Simulation summary

DFT (PBEsol) predicts that monoclinic Fe-Pt-Mn-Ni compound Fe3Pt6Mn2Ni (No. 12) (remark: not the ground state) has a ΔE_mix vs. Cmmm FePt2Ni and Cmmm FePt2Mn of -25.97 meV atom⁻¹, a VRH Poisson's ratio of 0.308, an isotropic aggregate V_P of 4.694 km/s, a polycrystalline transverse sound velocity of 2.471 km/s and a θ_D from the mean sound velocity of 345.0 K.